Simulation summary

## Zr2MnIr2CuAl2 [P-4m2, No. 115], Pt on the Ir site (site 1 of 2), 1 in 8
r2SCAN results
a-axis length: 4.399 angstrom
cell parameter along the c axis: 6.309 angstrom
average distance from the dopant site to its 8 nearest neighbors: 2.708 angstrom
volumetric strain based on volume per atom: 0.291 %

## 6R-CaSi2 [R-3m, No. 166], Sr on the Ca site, 1 in 8
r2SCAN results
a-axis length: 3.880 angstrom
cell parameter along the c axis: 30.59 angstrom
average distance from the dopant site to its 7 nearest neighbors: 3.135 angstrom
volumetric strain based on volume per atom: 1.371 %

## ScZr5Ru4 [P4/mmm, No. 123]
r2SCAN results
a-axis length: 3.270 angstrom
cell parameter along the c axis: 17.28 angstrom
mass density: 8.136 g/cm3
average nearest-neighbour interatomic distance: 2.857 angstrom
shortest interatomic distance d_min: 2.820 angstrom

## Sc4AgGa2Al [R-3m, No. 166]
r2SCAN results
a-axis length: 4.771 angstrom
cell parameter along the c axis: 23.45 angstrom

## skutterudite BaRu4Sb12, Co on the Ru site, 1 in 8
r2SCAN results
a-axis length: 9.353 angstrom
average distance from the dopant site to its 6 nearest neighbors: 2.592 angstrom
volumetric strain based on volume per atom: -0.828 %

## MoPt2-type WPt2, Na on the W site, 1 in 9
r2SCAN results
a-axis length: 2.766 angstrom
cell length b: 3.953 angstrom
cell parameter along the c axis: 8.357 angstrom
average distance from the dopant site to its 12 nearest neighbors: 2.808 angstrom
volumetric strain based on volume per atom: 0.420 %

## LaY2Ir7Cu2 [C2/m, No. 12], Lu on the Y site, 1 in 6
r2SCAN results
a-axis length: 9.223 angstrom
cell length b: 5.325 angstrom
cell parameter along the c axis: 8.963 angstrom
average distance from the dopant site to its 16 nearest neighbors: 3.156 angstrom
volumetric strain based on volume per atom: -0.248 %

## cubic In2O3, Ti on the In site (site 1 of 2), 1 in 16
r2SCAN results
a-axis length: 10.14 angstrom
average distance from the dopant site to its 6 nearest neighbors: 2.003 angstrom
volumetric strain based on volume per atom: -0.538 %

## CsCaAt3 [P6_3/mmc, No. 194], K on the Cs site, 1 in 6
r2SCAN results
a-axis length: 8.694 angstrom
cell parameter along the c axis: 7.705 angstrom
volumetric strain based on volume per atom: -0.462 %

## Hf2Co3Si4 [P2_1/c, No. 14]
r2SCAN results
a-axis length: 7.200 angstrom
cell length b: 6.681 angstrom
cell parameter along the c axis: 5.155 angstrom
mass density: 9.167 g/cm3
average nearest-neighbour interatomic distance: 2.375 angstrom
angle β between the conventional lattice vectors a and c: 109.3 deg

## Ba3Y4O9 [R3, No. 146], Pt on the Y site (site 2 of 4), 1 in 8
r2SCAN results
a-axis length: 6.135 angstrom
cell parameter along the c axis: 25.24 angstrom
volumetric strain based on volume per atom: -0.436 %

## Sr5Cu3 [Fmmm, No. 69], Au on the Cu site (site 3 of 3), 1 in 12
r2SCAN results
a-axis length: 11.52 angstrom
cell length b: 11.54 angstrom
cell parameter along the c axis: 15.94 angstrom
mean separation between the doped site and its nearest neighbour (NN): 2.620 angstrom
volumetric strain based on volume per atom: 0.267 %

## 6H-ZnS [P63mc], Si substituting for S (site 1 of 3), 1 in 24
r2SCAN results
a-axis length: 3.801 angstrom
cell parameter along the c axis: 18.88 angstrom
average distance from the dopant site to its 4 nearest neighbors: 2.408 angstrom
volumetric strain based on volume per atom: 0.578 %

## chalcopyrite AgGaS2, Pb on the Ga site, 1 in 16
HSE06 results
a-axis length: 5.786 angstrom
cell parameter along the c axis: 10.57 angstrom
average distance from the dopant site to its 4 nearest neighbors: 2.640 angstrom
volumetric strain based on volume per atom: 1.631 %

## ordered ZnS0.75Se0.25 [P6_3mc, No. 186], Te on the Se site, 1 in 6
r2SCAN results
a-axis length: 3.871 angstrom
cell parameter along the c axis: 25.34 angstrom
average distance from the dopant site to its 4 nearest neighbors: 2.560 angstrom
volumetric strain based on volume per atom: 1.070 %

## HfNbAg [P4/nmm, No. 129]
r2SCAN results
a-axis length: 3.410 angstrom
cell parameter along the c axis: 9.718 angstrom
mass density: 11.14 g/cm3
average nearest-neighbour interatomic distance: 2.867 angstrom
shortest interatomic distance d_min: 2.840 angstrom